## WCo2Pt in Cmcm
r2SCAN results
ρ_calc: 16.31 g cm⁻³
average nearest-neighbor distance: 2.488 Å
lattice parameter a: 5.405 Å
length of lattice vector b: 8.949 Å
c: 4.182 Å
mean bond length at the Co site for 12-fold coordination: 2.606 Å

## Ca4CuNi3Si8 in C2/m
PBEsol results
ρ_calc: 3.798 g cm⁻³
average nearest-neighbor distance: 2.480 Å
lattice parameter a: 22.18 Å
length of lattice vector b: 3.857 Å
c: 6.694 Å
angle between the a and c axes of the conventional cell: 107.5 degrees

## Al3BAsP3 in Cm
r2SCAN results
ρ_calc: 2.881 g cm⁻³
average nearest-neighbor distance: 2.190 Å
lattice parameter a: 12.41 Å
length of lattice vector b: 3.735 Å
c: 6.541 Å
angle between the a and c axes of the conventional cell: 99.38 degrees

## Rb2KAg3C6 in C2/m
r2SCAN results
ρ_calc: 3.242 g cm⁻³
average nearest-neighbor distance: 1.916 Å
lattice parameter a: 12.27 Å
length of lattice vector b: 6.263 Å
c: 8.191 Å
angle between the a and c axes of the conventional cell: 99.74 degrees

## Sr3Ca3SnSi2 in P-62c
r2SCAN results
ρ_calc: 3.216 g cm⁻³
average nearest-neighbor distance: 3.212 Å
lattice parameter a: 8.230 Å
c: 9.824 Å
mean bond length at the Sn site for 9-fold coordination: 3.399 Å
mean bond length at the Si site for 9-fold coordination: 3.312 Å

## Ti2O3 in Pbcn
r2SCAN results
ρ_calc: 4.708 g cm⁻³
average nearest-neighbor distance: 1.992 Å
lattice parameter a: 7.471 Å
length of lattice vector b: 5.169 Å
c: 5.251 Å
mean bond length at the Ti site for 6-fold coordination: 2.054 Å
experimental value: Ti2O3 (α-Al2O3 type, R-3c): density 4.58 g/cm³ (296 K, X-ray density)

## Al3GaN3P in Pm
r2SCAN results
ρ_calc: 3.661 g cm⁻³
average nearest-neighbor distance: 1.957 Å
lattice parameter a: 5.363 Å
length of lattice vector b: 3.297 Å
c: 5.738 Å
angle between the a and c axes of the conventional cell: 90.07 degrees

## LuScCF2 in C2/m
HSE06 results
ρ_calc: 6.751 g cm⁻³
average nearest-neighbor distance: 2.250 Å
lattice parameter a: 14.38 Å
length of lattice vector b: 3.412 Å
c: 5.911 Å
angle between the a and c axes of the conventional cell: 113.7 degrees

## Na5AuBrCl3 in Cm
HSE06 results
ρ_calc: 3.370 g cm⁻³
average nearest-neighbor distance: 2.841 Å
lattice parameter a: 13.67 Å
length of lattice vector b: 4.065 Å
c: 10.17 Å
angle between the a and c axes of the conventional cell: 119.7 degrees

## Mg3In in P63/mmc
r2SCAN results
ρ_calc: 3.529 g cm⁻³
average nearest-neighbor distance: 3.137 Å
lattice parameter a: 6.275 Å
c: 5.181 Å
mean bond length at the Mg site for 12-fold coordination: 3.149 Å

## NbSn2Se3S3 in Cm
r2SCAN+D3(BJ) results
ρ_calc: 5.069 g cm⁻³
average nearest-neighbor distance: 2.553 Å
lattice parameter a: 13.64 Å
length of lattice vector b: 3.653 Å
c: 9.009 Å
angle between the a and c axes of the conventional cell: 104.5 degrees

## V8Ga2PbSi in I4/mmm
r2SCAN results
ρ_calc: 7.615 g cm⁻³
average nearest-neighbor distance: 2.587 Å
lattice parameter a: 4.506 Å
c: 16.80 Å
mean bond length at the Pb site for 14-fold coordination: 2.865 Å
mean bond length at the Si site for 14-fold coordination: 2.851 Å

## ordered TiMn4Al0.5Ga0.5 in P-4m2
r2SCAN results
ρ_calc: 7.253 g cm⁻³
average nearest-neighbor distance: 2.465 Å
mean bond length at the Al site for 16-fold coordination: 2.772 Å
mean bond length at the Ga site for 16-fold coordination: 2.771 Å

## Ta2Pt2AlIn in P-4m2
HSE06 results
ρ_calc: 12.97 g cm⁻³
average nearest-neighbor distance: 2.635 Å
mean bond length at the Al site for 4-fold coordination: 2.607 Å
mean bond length at the In site for 4-fold coordination: 2.692 Å

## PtCo3Al4 in Im-3m
r2SCAN results
ρ_calc: 8.108 g cm⁻³
average nearest-neighbor distance: 2.518 Å
lattice parameter a: 5.814 Å
mean bond length at the Co site for 8-fold coordination: 2.518 Å

## FeNiGa6 in Pmn21
PBEsol results
ρ_calc: 7.212 g cm⁻³
average nearest-neighbor distance: 2.350 Å
lattice parameter a: 6.379 Å
length of lattice vector b: 6.221 Å
c: 6.184 Å
mean bond length at the Ni site for 9-fold coordination: 2.461 Å

## Cd8Zn2S2Te5Se3 in C2
r2SCAN results
ρ_calc: 5.478 g cm⁻³
average nearest-neighbor distance: 2.626 Å
lattice parameter a: 6.203 Å
length of lattice vector b: 31.04 Å
c: 6.201 Å
angle between the a and c axes of the conventional cell: 90.13 degrees

## ordered Ta0.75Nb0.25P2 in P1
r2SCAN results
ρ_calc: 7.657 g cm⁻³
average nearest-neighbor distance: 2.454 Å
lattice parameter a: 4.726 Å
length of lattice vector b: 6.586 Å
c: 6.812 Å
mean bond length at the Nb site for 11-fold coordination: 2.760 Å

## ZrPd2Si2 in I4/mmm
r2SCAN results
ρ_calc: 7.558 g cm⁻³
average nearest-neighbor distance: 2.482 Å
mean bond length at the Pd site for 4-fold coordination: 2.424 Å

## Mn4Fe2Pt2PdNi in I4mm
PBEsol results
ρ_calc: 11.41 g cm⁻³
average nearest-neighbor distance: 2.521 Å
lattice parameter a: 3.944 Å
c: 33.17 Å
mean bond length at the Fe site for 12-fold coordination: 2.579 Å
mean bond length at the Mn site for 12-fold coordination: 2.657 Å

## Ti2TaSi6 in C222
r2SCAN results
ρ_calc: 5.819 g cm⁻³
average nearest-neighbor distance: 2.556 Å
lattice parameter a: 4.738 Å
length of lattice vector b: 8.175 Å
c: 6.560 Å
mean bond length at the Si site for 10-fold coordination: 2.667 Å

## Np4O4I3Br in I4mm
rev-vdW-DF2 results
ρ_calc: 8.762 g cm⁻³
average nearest-neighbor distance: 2.636 Å
lattice parameter a: 5.597 Å
c: 17.82 Å
mean bond length at the I site for 17-fold coordination: 3.774 Å
mean bond length at the Br site for 17-fold coordination: 3.708 Å

## Sr5Ca in P-62m
PBEsol results
ρ_calc: 2.635 g cm⁻³
average nearest-neighbor distance: 4.100 Å
lattice parameter a: 7.152 Å
c: 6.804 Å
mean bond length at the Sr site for 12-fold coordination: 4.144 Å

## As2Se3 in Pnma
HSE06+D3 results
ρ_calc: 5.210 g cm⁻³
average nearest-neighbor distance: 2.411 Å
lattice parameter a: 11.87 Å
length of lattice vector b: 3.690 Å
c: 11.26 Å
mean bond length at the As site for 3-fold coordination: 2.499 Å
experimental value: As2Se3 (amorphous): density 4.55 g/cm³